Simulation summary

Formula	Space group	System	Method	Typical Mo–Mo nearest-neighbor distance [angstrom]	Typical separation of Mo from its nearest Ni neighbour [angstrom]	Typical separation of Mo from its nearest Al neighbour [angstrom]	Typical Ni–Ni nearest-neighbor distance [angstrom]	Typical separation of Ni from its nearest Al neighbour [angstrom]	Typical Al–Al nearest-neighbor distance [angstrom]
NiAl (nickel monoaluminide)	Pm-3m	random distribution of Mo on the Ni sublattice, 6.1 per 100 lattice sites, or 12% of the Ni sites	PBEsol	3.45	2.86	2.55	2.81	2.45	2.81